Q: What does HSE06-D3(BJ)//r2SCAN+rVV10 give for the reaction O-Si(SiCl3)Cl2* + H2 → O-SiH(SiCl3)Cl* + HCl (co-reactant's ligand exchange; following O-H* + Si2Cl6 → O-Si(SiCl3)Cl2* + HCl; the grafted Si is bonded to one O of the surface; SiCl3 = trichlorosilyl) on α-cristobalite SiO2(101) surface with 4.9 single silanol groups/nm² (computational cell spanning 1.63 nm^2)?
A: The lowest unoccupied level of the slab (after the step, with any gaseous product gone, relative to vacuum) is -1.54 eV.

Task: estimate the HSE06-D3(BJ)//r2SCAN+rVV10 result for the reaction CH3* + H* → CH4(g) (recombinative desorption) at facing atoms of two dimer rows (Si-CH3 and Ge-H) on otherwise H-covered Si(001)-2×1 (2.36 nm² cell) (remark: its k-points omit Γ, so the gap may be too wide).
Answer: lowest unoccupied level of the slab (after the step, with any gaseous product gone, relative to vacuum) -3.91 eV